Simulation summary

formula	symmetry	system	theory	result
ordered Sn0.25Si0.75	#156	+2.4% uniaxial strain along [1-100]	PET-MAD-S 1.6 (machine-learned potential)	V/N 24 Å^3/atom
CoAuSi2As2	R3m	-	PBE	electronic density of states near the Fermi level (within about 0.2 eV) 0.587 states/eV per atom